First-principles data

Compound, Symmetry, System, Functional, Result
NaCuCO3, Pnma, -, r2SCAN+rVV10 with independent particles and HSE06's gap, ε_∞ (IPA) 3.40; Abbe's number 15.7; polarization-dependent absorption edge shift 1.27 eV; theoretical maximum solar cell efficiency for a film 500 nm thick 0.9 %; α at λ = 589 nm 0.00 per μm
KZnSb, P63/mmc, -, r2SCAN+rVV10 with independent particles and HSE06's gap, ε_∞ (IPA) 8.89; polarization-dependent absorption edge shift 1.05 eV; theoretical maximum solar cell efficiency for a film 500 nm thick 32.2 %; α at λ = 589 nm 11.17 per μm
chalcopyrite ZnSiSb2, -, -, r2SCAN with independent particles and r2SCAN's gap, ε_∞ (IPA) 14.54; polarization-dependent absorption edge shift 0.09 eV
indium tin bromide (InSn2Br5), I4/mcm, -, r2SCAN+rVV10 with independent particles and HSE06's gap, ε_∞ (IPA) 6.02; Abbe's number 9.0; polarization-dependent absorption edge shift 0.10 eV; theoretical maximum solar cell efficiency for a film 500 nm thick 3.4 %; α at λ = 589 nm 0.00 per μm
rubidium lithium antimonide (RbLi2Sb), Pmmn, "gap: own, wavelength: 589, thickness: 500", r2SCAN with independent particles and r2SCAN's gap, ε_∞ (IPA) 6.23
Br1 Ca2 N1, R-3m, -, r2SCAN with independent particles and HSE06's gap, ε_∞ (IPA) 4.38; Abbe's number 16.9; polarization-dependent absorption edge shift 0.07 eV; α at λ = 589 nm 0.00 per μm
Hg4SiS6, Cc, -, r2SCAN+rVV10 with independent particles and HSE06's gap, ε_∞ (IPA) 7.41; polarization-dependent absorption edge shift 0.20 eV; theoretical maximum solar cell efficiency for a film 30 nm thick 9.2 %; α at λ = 589 nm 6.96 per μm
strontium titanium chloride (SrTiCl6), P4_2/m, -, r2SCAN+rVV10 with independent particles and HSE06's gap, ε_∞ (IPA) 3.71; Abbe's number 13.3; polarization-dependent absorption edge shift 0.06 eV; theoretical maximum solar cell efficiency for a film 500 nm thick 1.3 %; α at λ = 589 nm 0.00 per μm
rubidium mercury chloride (Rb2HgCl4), P4/mmm, -, r2SCAN+rVV10 with independent particles and HSE06's gap, ε_∞ (IPA) 2.84; Abbe's number 27.5; polarization-dependent absorption edge shift 0.24 eV; theoretical maximum solar cell efficiency for a film 500 nm thick 0.1 %; α at λ = 589 nm 0.00 per μm
Br1 In3 O1, R3m, "gap: own, wavelength: 589, thickness: 500", r2SCAN with independent particles and r2SCAN's gap, ε_∞ (IPA) 9.19
Cs2SnI6, Fm-3m, -, r2SCAN+rVV10 with independent particles and r2SCAN+rVV10's gap, ε_∞ (IPA) 5.31; polarization-dependent absorption edge shift 0.00 eV
orthorhombic SiP2, Pnma, -, r2SCAN with independent particles and HSE06's gap, ε_∞ (IPA) 8.30; polarization-dependent absorption edge shift 0.28 eV; theoretical maximum solar cell efficiency for a film 500 nm thick 13.5 %; α at λ = 589 nm 0.02 per μm